DFT results

Y3Hf4N8 [C2/m]
functional: r²SCAN
crystal density: 8.88 g/cm3
cohesion energy: 7.01 eV atom⁻¹
electronic density of states at the Fermi level N(EF): 0.165 per eV per atom

Ta3B2C2 [P-6m2]
functional: PBEsol
crystal density: 13.82 g/cm3
decomposition energy (negative if stable): 44 meV atom⁻¹
electronic density of states at the Fermi level N(EF): 0.35 per eV per atom

K₂Ba₅Mg₄Mn₈As₁₂ [P3̄m1, no. 164]
functional: r2SCAN+rVV10
crystal density: 4.59 g/cm3
decomposition energy (negative if stable): 127 meV atom⁻¹
cohesion energy: 3.60 eV atom⁻¹
electronic density of states at the Fermi level N(EF): 0.12 per eV per atom

Heusler LuCo₂Sn
functional: r²SCAN
crystal density: 10.62 g/cm3
decomposition energy (negative if stable): 54 meV atom⁻¹
cohesion energy: 4.55 eV atom⁻¹
electronic density of states at the Fermi level N(EF): 0.25 per eV per atom

calcium hafnium oxide (Ca₂Hf₃O₈) [C2/m, no. 12]
functional: r²SCAN
crystal density: 6.75 g/cm3
decomposition energy (negative if stable): 62 meV atom⁻¹
cohesion energy: 7.16 eV atom⁻¹

thallium(I) metavanadate [P2₁/c, no. 14]
functional: r²SCAN
crystal density: 6.04 g/cm3
cohesion energy: 5.16 eV atom⁻¹
experiment: TlVO3 (Pbcm): density 6.09 g/cm³ (290 K)

Ni3In2Rh3O12 [R3]
functional: r²SCAN
crystal density: 7.13 g/cm3
cohesion energy: 4.61 eV atom⁻¹
electronic density of states at the Fermi level N(EF): 0.407 per eV per atom

CuAu7(SeO3)8 [P-1]
functional: optB86b-vdW
crystal density: 6.54 g/cm3

intermetallic PtCu₈ [I4/mmm, no. 139]
functional: r²SCAN
crystal density: 10.89 g/cm3
decomposition energy (negative if stable): 5 meV atom⁻¹
cohesion energy: 4.17 eV atom⁻¹
electronic density of states at the Fermi level N(EF): 0.28 per eV per atom

intermetallic Pr₂Ni₂Pb [Cmmm, no. 65]
functional: r²SCAN
crystal density: 8.76 g/cm3
decomposition energy (negative if stable): 62 meV atom⁻¹
electronic density of states at the Fermi level N(EF): 0.71 per eV per atom

orthorhombic bismuth orthotantalate
functional: r²SCAN
crystal density: 9.05 g/cm3
decomposition energy (negative if stable): -31 meV atom⁻¹
cohesion energy: 5.99 eV atom⁻¹
experiment: BiTaO4 (phase not stated): density 9.149 g/cm³ (from XRD lattice parameters)

magnesium indium gallium telluride (Mg₄InGa₇Te₁₆) [P1, no. 1]
functional: r²SCAN
crystal density: 4.94 g/cm3
cohesion energy: 2.93 eV atom⁻¹